Calculated properties

Formula	Space group	System	Theory	CBM depth below vacuum [eV]
MgIn2F4	C2/c	(010) surface plane, terminated by 2 In, with 2 F and MgF2 beneath, from the bulk band edges	r2SCAN	2.9
orthorhombic SrCuO2	-	(111) surface plane, O-terminated, with Cu beneath, from the bulk band edges	HSE06	1.4
LaY3S6	P2_1/m	(001) surface plane, S-terminated, with YS beneath, from the bulk band edges	HSE06	3.7
Mg2V3O8	C2/m	(31-1) surface plane, O-terminated, with O and VO beneath, from the bulk band edges	r2SCAN+U	4.7
ZnTiN2	I-42d	(110) surface, ending in ZnTiN2 over ZnTiN2, from the bulk band edges	r2SCAN	2.7
La2SiO5	P2_1/c	(10-1) surface plane, O-terminated, with 2 O and La beneath, from the bulk band edges	r2SCAN	1.3
Sr5Al2As6	Pbam	(010) surface plane, Sr-terminated, with As beneath, from the bulk band edges	r2SCAN+rVV10	1.6
ordered Mg0.75Cd0.25O	Pmn2_1	(100) surface plane, O-terminated, with 2 Mg beneath, from the bulk band edges	HSE06	3.2